| crystal | space group | case | functional | remark | result |
|---|---|---|---|---|---|
| C₁₃H₁₇BrO₃ | No. 4 | - | r2SCAN+rVV10 | - | m*_DOS (electrons) 8.4 m_0; Nc at 300 K 6.1e+20 per cm³; E_CB2 − E_CB1 0.00 eV; effective hole mass 4.2 m_0; density of states effective mass of holes 3.3 m_0; valence-band effective DOS at 300 K 1.5e+20 per cm³ |
| As1 Cu1 Te1 | No. 62 | - | r²SCAN | - | single-crystal elastic constant C11 104 GPa; single-crystal elastic constant C12 39.9 GPa; single-crystal elastic constant C13 42.5 GPa; single-crystal elastic constant C22 89.4 GPa; single-crystal elastic constant C23 56.0 GPa; single-crystal elastic constant C33 74.2 GPa |
| Zr4Ir7Ga6 | Im-3m | - | r²SCAN | - | enthalpy of formation -0.81 eV per atom |
| CoV2O6 | C2/c | - | r2SCAN+U | - | E above hull 0.0 meV atom⁻¹; mass density 3.56 g/cm³ |
| YCo4Sn4Ge2 | I-42m | - | r²SCAN | - | avg. Bader charge (Y) 1.66 e; avg. Bader charge (Co) -0.44 e; avg. Bader charge (Sn) 0.13 e; avg. Bader charge (Ge) -0.21 e |
| LaY₁₁ intermetallic | No. 191 | - | r²SCAN | - | maximum ρλ over the transport axes 44.5 ×10⁻¹⁶ Ω m² |
| Sb1 Se4 Sr6 | No. 63 | - | r2SCAN+rVV10 | - | average volume of strontium atoms by Bader partitioning 21.4 Å^3; average volume of antimony atoms by Bader partitioning 60.6 Å^3; average volume of selenium atoms by Bader partitioning 41.8 Å^3 |
| Am1 Cs2 O12 Te3 | No. 166 | - | r²SCAN | - | avg. Bader charge (Cs) 0.91 e; avg. Bader charge (Am) 2.45 e; avg. Bader charge (Te) 3.49 e; avg. Bader charge (O) -1.23 e |
| BaFe₈As₄ (barium iron arsenide) | No. 87 | - | r²SCAN | metallic, and in good metals electrons carry most of the heat | Pugh's ratio B/G 2.18; longitudinal wave velocity 4.55 km/s; shear-wave speed cs 2.43 km/s; mean sound velocity vm 2.71 km/s; TD 318 K; minimum lattice thermal conductivity κ_min 0.81 W m⁻¹ K⁻¹ |
| Li3CrH6 | R-3c | - | r²SCAN | - | E above hull 23 meV atom⁻¹; cohesive energy 2.53 eV per atom; mass density 1.46 g/cm³ |
| AgAuSn intermetallic | No. 166 | - | r²SCAN | - | enthalpy of formation -0.01 eV per atom |
| Pd₂Ag₂Au₇ intermetallic | No. 71 | - | r²SCAN | - | reflectance at a wavelength of 450 nm 53 %; reflectance at a wavelength of 550 nm 59 %; reflectance at a wavelength of 633 nm 61 %; reflectance at a wavelength of 650 nm 61 % |
| Sr₃Au₂Sb₂ (strontium gold antimonide) | No. 12 | 121Sb nuclear gamma resonance (NGR) spectrum | r2SCAN+rVV10 | - | δ(Sb) relative to InSb 0.39 mm/s; antimony nuclear quadrupole coupling e²Qq -13.17 mm/s; antimony electric field gradient (Vzz) 30.0 ×10²¹ V/m²; quadrupole asymmetry parameter for antimony 0.63 |
| NbIr₈ intermetallic | No. 139 | - | r²SCAN | - | ε″ (interband, 0.5 eV) 212; ε″ (interband, 0.75 eV) 99; ε″ (interband, 1 eV) 60; ε″ (interband, 1.25 eV) 44; ε″ (interband, 1.5 eV) 37; ε″ (interband, 2 eV) 36 |
| Br1 F2 Rb3 | No. 71 | - | r2SCAN+rVV10 shifted to the HSE06 gap | - | index of refraction for a-polarized light (589 nm) 1.53; refractive index along the b axis at 589 nm 1.53; index of refraction along c at a wavelength of 589 nm 1.52 |
| Y₂Nb₃Si₄ (yttrium niobium silicide) | No. 92 | - | r²SCAN | metallic, and in good metals electrons carry most of the heat | Pugh's ratio B/G 1.43; longitudinal wave velocity 6.98 km/s; shear-wave speed cs 4.20 km/s; mean sound velocity vm 4.65 km/s; TD 527 K; minimum lattice thermal conductivity κ_min 1.2 W m⁻¹ K⁻¹ |
| FrGd₂F₇ (francium gadolinium fluoride) | No. 65 | - | r²SCAN | - | E above hull 0.0 meV atom⁻¹; mass density 5.89 g/cm³; formation energy E_f calculated with spin–orbit coupling (SOC) -4.094 eV per atom |
| Br2 Ce1 Cl4 Tl2 | No. 12 | - | r2SCAN+rVV10 | - | average volume of thallium atoms by Bader partitioning 32.2 Å^3; average volume of cerium atoms by Bader partitioning 17.6 Å^3; average volume of bromine atoms by Bader partitioning 36.2 Å^3; average volume of chlorine atoms by Bader partitioning 31.1 Å^3 |
| CsCu₃Sc₂S₅ (cesium copper scandium sulfide) | No. 63 | - | r²SCAN | - | avg. Bader charge (Cs) 0.78 e; avg. Bader charge (Cu) 0.49 e; avg. Bader charge (Sc) 1.85 e; avg. Bader charge (S) -1.19 e |
| WRh₄Pt₄ intermetallic | No. 139 | - | r²SCAN | - | avg. Bader charge (W) 1.42 e; avg. Bader charge (Rh) 0.03 e; avg. Bader charge (Pt) -0.38 e |
| PtTiS4 | P2/m | - | r2SCAN+rVV10 | - | E above hull 79 meV atom⁻¹; cohesive energy 4.79 eV per atom; mass density 5.32 g/cm³; formation energy E_f calculated with spin–orbit coupling (SOC) -0.903 eV per atom |
| Ca₃Au₄Zn₂Sn₂ intermetallic | No. 164 | - | r²SCAN | - | distance between the nearest gold and zinc atoms 2.66 Å; distance between the nearest gold and tin atoms 2.71 Å; distance between the nearest calcium and gold atoms 3.11 Å |
| K₂In₂As₃ (potassium indium arsenide) | No. 14 | - | r2SCAN+rVV10 | - | avg. Bader charge (K) 0.78 e; avg. Bader charge (In) 0.71 e; avg. Bader charge (As) -0.99 e |
| Zr3NbAl12 | P4mm | - | r²SCAN | metallic, and in good metals electrons carry most of the heat | Pugh's ratio B/G 1.25; longitudinal wave velocity 7.49 km/s; shear-wave speed cs 4.66 km/s; mean sound velocity vm 5.14 km/s; TD 597 K; minimum lattice thermal conductivity κ_min 1.4 W m⁻¹ K⁻¹ |